Formula	Space group	System	Theory	Remark	E(q = -3, Req of q = -2) − E(q = -3, Req of q = -3) [eV]
o-HfO2	Pca21, #29	missing Hf atom, spin-polarized, total moment 0 μB at charge state -2 and 1 μB at charge state -3, not the lowest-energy structure but a metastable one at charge state -3	HSE06	a lower electronic state was found; one charge is never the lowest (negative U); from an extrapolated curve; such values missed their lab check	4.57